According to r2SCAN on r2SCAN+rVV10 geometries, an N atom (in C6H16NSi; bonded to 2 C and Si, and to Ga of the surface) of reacted SiH3(NiPr2) (split into C6H16NSi (on Ga and O) and H (on Zn)) on pristine am-InGaZnO4 surface (surface concentration Γ = 0.86 nm⁻²) (remark: one small patch, and a learned potential made the glass; other products may be lower) has a ground-state Bader charge of N of -1.41 e, a final-state Bader charge of N, including the core-hole charge of -1.28 e and a change in adsorbate Bader electron population from the ground state to the core-hole state (overestimates electron transfer) of 0.26.

According to optB88-vdW//rev-vdW-DF2, SiCl on CsCl-type RuSi(110) with mixed Ru/Si termination (A = 0.97 nm²) (remark: not checked against measurements) has an average formation energy per adsorbate at a coverage of 1.0 nm⁻², relative to gas-phase SiH4, HCl and H2 of -1.45 eV, an average formation energy per adsorbate at a coverage of 3.1 nm⁻², relative to gas-phase SiH4, HCl and H2 of -1.46 eV, an average formation energy per adsorbate at a coverage of 4.1 nm⁻², relative to gas-phase SiH4, HCl and H2 of -1.47 eV, an average formation energy per adsorbate at a coverage of 5.1 nm⁻², relative to gas-phase SiH4, HCl and H2 of -1.45 eV, an average formation energy per adsorbate at a coverage of 6.2 nm⁻², relative to gas-phase SiH4, HCl and H2 of -1.42 eV and an average formation energy per adsorbate at a coverage of 7.2 nm⁻², relative to gas-phase SiH4, HCl and H2 of -1.39 eV.

At the r2SCAN + dilute-defect thermodynamics with r2SCAN vibrations level, antisite Si on the Co sublattice in cubic CoSi2 (No. 225) (remark: not checked against measurements; the vibrations may not be converged with the k-points) shows a log₁₀ of the thermal-equilibrium defect concentration per lattice site at 400 °C at exact stoichiometry of -6.8, a log10 of the equilibrium defect concentration per lattice site at 400 °C with 0.2 at.% excess Co of -12.7 and a log10 of the equilibrium defect concentration per lattice site at 400 °C with 0.2 at.% excess Si of -2.7.

At the transition-state theory on ωB97M-V//r2SCAN+rVV10 level, the reaction O-H* + MoO2Br2 → O-MoO2Br* + HBr at a full inhibitor layer of acetic acid (bound by AcOH + OH* → C2H3O2* + H2O; 3.4 per nm²), less one molecule per cell, on OH-terminated amorphous SiO2 (4.1 OH nm⁻²) (in-plane cell area 1.45 nm², pressure of the gas 10 Pa) (remark: not checked against measurements; one patch of a glass that a learned potential made; the slab has a lower form; with estimated vibrations) shows an Arrhenius activation energy of the reaction from the adsorbed state at 400 °C of 1.02 eV, a log10 of the rate constant from the adsorbed state in s⁻¹ at 400 °C of 5.6, a log10 of the back-reaction rate constant in s⁻¹ at 400 °C of 9.0, an Arrhenius activation energy for product desorption into the gas phase at 400 °C of 0.24 eV, a base-10 logarithm of the product desorption rate constant in s⁻¹ at 400 °C of 12.9 and a log10 of the reaction probability per impingement at T = 400 °C of -5.5.

At the r²SCAN level, a Ga atom (bonded to 5 O; 2.96 Å from the defect) at an O vacancy (charge +2; the missing O was bonded to 3 Ga; nearest metals Ga at 2.4 Å, Ga at 2.4 Å, Ga at 3.0 Å, Ga at 3.2 Å and Ga at 3.5 Å) in amorphous Ga2O3 (remark: such values missed their lab check; a learned potential made the glass; includes a lasting rearrangement of the glass) shows a ⁷¹Ga quadrupolar coupling constant C_Q of 37.8 MHz and a η (EFG) of 0.17.

According to ωB97M-V//ωB97X-D3(BJ), gaseous TiF(NH2)⁻ (doublet, anion of: amidofluorotitanium) has an electronic energy difference E(quartet) − E(doublet) of 0.44 eV.

At the LC-ωPBE-D3(BJ)/SMD//B3LYP-D4 level, the aqueous cleavage of the Ga-O bond of Ga(OH)2(H2O)-OZn(OH)(H2O)2 (a cluster model of an oxide of In, Ga, Zn or Sn, such as IGZO or ITO) by OH⁻ (3 extra explicit H2O, [etchant] = 1 M, hydrolysis pathway) (remark: this method missed its lab check; includes the metal's uptake of water; the metal may hold too few waters; forms with a further bridge, which can be much lower, were left out) shows a Gibbs free energy of association of the separated reactants into the reactant complex at 25 °C of -24.9 kJ mol⁻¹, a Gibbs free energy of activation for Ga–O bond cleavage at 25 °C relative to the separated reactants of 15.1 kJ mol⁻¹ and a Gibbs free energy of the product complex relative to the separated reactants at 25 °C of -14.2 kJ mol⁻¹.

According to r2SCAN+rVV10, oxygen-deficient brookite TiO2 with 1 O vacancy and 2 Ti-site B per 16 f.u. (stress-free P1 structure, lowest-energy arrangement identified) (remark: not checked against measurements; the brookite cell's phonons weren't tested) has a mean titanium–ligand distance of 1.926 angstrom, an effective coordination number of Ti of 5.4, a mean boron–ligand distance of 1.380 angstrom and an effective coordination number of B of 3.

At the DLPNO-CCSD(T)/CBS//B3LYP-D4 plus ωB97M-V/SMD solvation level, the aqueous-phase reaction between HF and SiH2(OSiH3)2 forming SiH2F(OSiH3) and SiH3(OH) (1 M undissociated species in pure water, implicit solvent only) (remark: checked against only a few measurements; the continuum hydrates HF too weakly) shows a reaction Gibbs energy ΔrG at 25 °C of -25.1 kJ mol⁻¹.

According to ωB97M-V//ωB97X-D3(BJ), the reaction TaF3(NH2)⁺(g) → TaF3(g) + NH2⁺(g) (remark: not checked against measurements) has a dissociation energy at 0 K of 7.97 eV.

According to a collision-limit estimate on ωB97M-V//PBE0-D3(BJ), the gas-phase reaction Ru(acac)2(CO)2 → Ru(acac)2(CO) + CO (acac: acetylacetonato) (remark: not checked against measurements) has a log10 k∞ (s⁻¹), upper bound, 200 °C of 0.8, a log10 k∞ (s⁻¹), upper bound, 300 °C of 3.8 and a log10 k∞ (s⁻¹), upper bound, 400 °C of 5.9.

According to HSE06-D3//r2SCAN+rVV10, HF on Ge(111) whose top Ge atoms each carry one H (0.80 intact molecules per nm²) (remark: not checked against measurements) has an adsorption energy, defined as E(adsorbate/surface) − E(surface) − E(free adsorbate) of -0.14 eV.

According to HSE06 on r2SCAN geometries, SnO2 (P42/mnm) with Ti on 6.25% of the Sn sites (1.7×10²¹ cm⁻³) (periodic array of neutral dopants, at the undoped r2SCAN lattice, no spin-orbit coupling) (remark: not checked against measurements) has a mean energy of the lowest Ti d level in the conduction band (above the valence band edge) of 4.23 eV, a bottom of the lowest Ti d level in the conduction band (above the valence band edge) of 4.12 eV, a top of the lowest Ti d level in the conduction band (above the valence band edge) of 4.29 eV, a filling of the lowest Ti d level in the conduction band of 0.0 % and a share on Ti of the lowest Ti d level in the conduction band of 62 %.

At the B3LYP-D4/C-PCM with 12 explicit outer waters level, Zn(NCS)(H2O)5⁺ (aq) (octahedral, singlet, ligand bound by 1 N; ligand, in any protonation state: thiocyanate) shows a mean length of the bonds between Zn and ligand N of 2.072 angstrom, an average Zn–Ow bond distance of 2.159 angstrom, a nHB donated to outer-shell waters of 9 and a number of H-bonds accepted by the solute from the outer waters of 5.

According to ωB97M-V//ωB97X-D3(BJ), the gas-phase dissociative electron attachment e⁻ + ZnMe(OAc) → ZnMe⁻ + OAc (remark: not checked against measurements) has a thermochemical onset at 0 K of 3.81 eV.

According to transition-state theory on HSE06-D3(BJ)//r2SCAN+rVV10 with a CCSD(T) cluster correction, the reaction GeCl2(g) → GeCl2* (addition to dangling bonds; the Ge atom bridges the two sites) at two bonded surface atoms (bare Ge and bare Ge) on otherwise H-terminated Si(110) (surface supercell of 1.25 nm²) (remark: r2SCAN+rVV10 missed its lab check on barriers; a barrierless path may exist) has a base-10 logarithm of the per-site rate (s⁻¹, per free site) of barrier crossing from the gas at 1 Torr and 600 °C of 4.2, a base-10 logarithm of the per-site rate (s⁻¹, per free site) of barrier crossing from the gas at 1 Torr and 800 °C of 3.7, a base-10 logarithm of the per-site rate (s⁻¹, per free site) of barrier crossing from the gas at 1 Torr and 1000 °C of 3.4, a log10 of the rate constant in s⁻¹ from the adsorbed state at 400 °C of 10.9, a log10 of the rate constant in s⁻¹ from the adsorbed state at 600 °C of 11.2 and a log10 of the rate constant in s⁻¹ from the adsorbed state at 800 °C of 11.4.